formula  case  functional  remark  surface energy (mean of both faces, relative to the crystal and free H2O at 0 K) [J/m²]  energy relative to the bulk monoclinic (P21/c) phase and free H2O at 0 K [meV per cation]  energy of the crystal that it was cut from relative to the bulk monoclinic (P21/c) phase [meV per cation]  energy change from the bare film (per pair of charges put on the faces, taking up H2O, negative if favorable) [eV]
vacuum-separated HfO2 (101) slab containing 12 cation planes and constructed from the non-centrosymmetric orthorhombic structure (space group Pca2_1)  c as polar axis, positive polar surface functionalized with OH⁻ and negative one with H⁺, areal density 1 per 36 Å² each  one-shot HSE06 on r²SCAN+rVV10 orbitals and geometries  not checked against measurements  1.25  309.5  71.9  -3.622